Simulation summary

With MS-B86bl, we obtain for the neutral lanthanum vacancy (20-fold site) in Mg2La3Al7 (R-3m) (48 atoms per supercell) an electronic DOS in a window of about ±0.4 eV centered on the Fermi energy of 0.390 states/eV per atom.
With r²SCAN, we obtain for a (110)-oriented Cu2CdSiS2Te2 surface (Fmm2) (11.5 Å thick film) a theoretical smallest direct gap of 1.337 eV.
Calculations on ordered Ge0.375Sn0.625 (I-42m) with WC yield a theoretical bandgap of 0.0 eV.
Calculations on a (110)-oriented ZrPdNiSn surface (F-43m) (4.5 Å thick film) with LDA (remark: doubtful: it includes the strain energy of another functional's geometry) yield a surface energy of 1.6 J/m^2.
With LDA, we obtain for Rb2SrZn2Se2S2 (Cm) (remark: doubtful: it includes the strain energy of another functional's geometry) an energy of mixing ΔE_mix (reference states: Rb2SrZn2S4 and Rb2SrZn2Se4, both in space group C2/m) of 4.287 meV/atom.
With r²SCAN, we obtain for NbW6CN6 (P3m1) a cell length a of 2.878 Å and a cell parameter along the c axis of 20.09 Å.
With HISS, we obtain for molybdenum on the silicon site (site 1 of 3) in 6H-SiC (P6_3mc) (4.17% Mo substitution) a theoretical energy of the lowest unoccupied state relative to the highest occupied state of 1.542 eV, a net magnetic moment of the simulation cell (spin only) of 2 μB and a max. atomic spin moment ms of 1.167 μB.
Calculations on a (10-10)-oriented MnIr3Al2 surface (P-3m1) (11.0 Å thick film) with r²SCAN yield an electronic DOS in a window of about ±0.2 eV centered on the Fermi energy of 0.368 states/eV per atom, a spin polarization near the Fermi level of 25.44 % and a max. atomic spin moment ms of 3.759 μB.
With GGA-PBEsol, we obtain for a (001)-oriented Rh4Co surface (C2/m) (16.8 Å thick film) a surface energy of 2.7 J/m^2.
Calculations on a thin (110)-oriented layer of TiTa2Ru4Al (film thickness ~9 Å) with r²SCAN yield an electronic DOS in a window of about ±0.2 eV centered on the Fermi energy of 0.514 states/eV per atom.
With r²SCAN, we obtain for a (100)-oriented AgCuIn2Se4 surface (I-42m) (8.9 Å thick film) an average nearest-neighbour interatomic distance of 2.461 Å, a slab thickness between the outermost nuclei of 9.453 Å and a minimum nearest-neighbour distance of 2.349 Å.
Calculations on MgScZnIn (F-43m) with r²SCAN yield a cell length a of 6.829 Å, a mass per unit volume of 5.203 g cm⁻³, an average nearest-neighbour interatomic distance of 2.957 Å and a minimum nearest-neighbour distance of 2.957 Å.